Computed values

Formula  Space group  Method  Result  experiment
BaSrHf2Te6  P21/m  r2SCAN+rVV10  computed bandgap 0.08 eV  -
BaLaAuTe3  Cmcm  r2SCAN+rVV10  G 16 GPa; Young's modulus of elasticity 41 GPa  -
Sr4As2O  I4/mmm  PBE  mean atomic volume 27.9 Å3/atom  -
CoCl2  Pbca  PBE  site magnetic moment (max.) 0.90 Bohr magnetons; μ0M 0.17 T  CoCl2 (rhombohedral, R-3m): ordered moment 3.1 μB (for Co, neutron diffraction)